{"formula": "Cu (copper)", "sg": "Fm3̄m, no. 225", "case": "free-standing (110) slab, 0.76 nm thick,, 6 layers of atoms, upper face decorated with ordered chlorine adatoms at an areal density of 5.5 nm⁻²", "xc": "r2SCAN", "DOS at E_F per conductor atom [states/(eV atom)]": 0.318}